First-principles data

* MgAg3Ga3 (space group R-3), (0001) surface, 10.4 Å film: HSE06 work function 4.3 eV
* Ag2LaZn2, (100)-oriented slab, ≈8-Å-thick layer, indices in the ordered crystal's lattice basis: HISS work function 3.5 eV
* SbSe2 (space group R-3m, #166), two-dimensional crystal, 4-layer slab: PBEsol+D3(BJ) (remark: doubtful: the result may have an error that comes from the set-up or the analysis) work function 5.3 eV
* PSr2 (11-20) (space group R-3m, #166), 6.7 Å slab: HISS work function 2.4 eV
* Al4Pt2RhRu (110) (space group P4mm, #99), 10.9 Å slab: r²SCAN work function 4.8 eV
* S4SnW (space group Pmmn, #59), two-dimensional crystal, layer number N = 1: HISS work function 6.3 eV
* Ni3Sr2 (10-10) (space group P-3m1, #164), 7.0 Å slab: HSE06 work function 2.8 eV
* Ba3Ga2Si4 (space group C2/m), (001) surface, 8.8 Å film: LDA work function 3.2 eV
* FeNaP (101) (space group P4/nmm, #129), 9.8 Å slab: WC (remark: doubtful) work function 4.0 eV
* C2GaInV4 (11-20) (space group P-6m2, #187), 7.4 Å slab: r²SCAN work function 3.8 eV
* AuBaMgZn (11-20) (space group R3m, #160), 9.4 Å slab: rev-vdW-DF2 work function 3.3 eV
* Ag4Al3 (010) (space group Cm, #8), 7.4 Å slab: mBEEF work function 4.2 eV
* IrRhSi2Zn4 (11-20) (space group P-6m2, #187), 8.1 Å slab: LDA (remark: doubtful: the cells may differ in a second way, such as a distortion that only some of them made, so their differences needn't come from the stated change) work function 4.8 eV
* Ti3Ga (space group Pm-3m), (111) surface, 11.5 Å film: GGA-PBEsol work function 4.4 eV
* Cr2MnO8W (100) (space group Cmmm, #65), 9.5 Å slab: GGA-PBEsol (remark: not the ground state) work function 5.3 eV
* GaPd2Y, (100)-oriented slab, film thickness ~7 Å: HSE06 work function 4.3 eV